Simulation summary

Formula; Symmetry; System; Functional; Density of electronic states g(E) within roughly 0.2 eV on either side of the Fermi level [states/eV per atom]
RhCo4RuMoTa; Amm2; +3% strain applied along the [100] axis; HISS; 0.367